First-principles data

Calculations on MgYScCo2 (I-4m2) with SevenNet-0 (machine-learned potential) yield a B0 of 93 GPa.
Calculations on SnB2O3F2 (P31m) with rVV10 yield a B0 of 71 GPa.
With PET-OMAD-S (machine-learned potential), we obtain for SrCaAuCu (Amm2) a B0 of 40 GPa.
With PBEsol, we obtain for Na2ZnGeCl6 (R3) a B0 of 15 GPa.
With PBEsol, we obtain for Zr2PdCu (P4/mmm) a B0 of 142 GPa.
With PBEsol, we obtain for HfFe4Au (F-43m) a B0 of 192 GPa.
With PET-OMat-S (machine-learned potential), we obtain for GaAl3N3P (Amm2) a B0 of 138 GPa.
Calculations on WAg2Cu (P4/mmm) with PBEsol yield a B0 of 177 GPa.
Calculations on LuB2C2 (I4/mcm) with PET-MAD-S 1.6 (machine-learned potential) yield a B0 of 164 GPa.
Calculations on Co2SiGe2 (P-3m1) with PBEsol yield a B0 of 166 GPa.
With PET-OMAD-S (machine-learned potential), we obtain for SrAgZnGa2 (I-4m2) a B0 of 59 GPa.
With r2SCAN, we obtain for TiIn (Pmma) a B0 of 102 GPa.